DFT results

## A15 Cr$_{3}$Si
PBEsol results
formation energy: -0.4 eV/atom
lab value: formation enthalpy = -30 kcal/mol (298 K)

## Zr$_{3}$Si$_{3}$N$_{8}$ (Imm2, #44)
PBE results
volume: 12 Å³/atom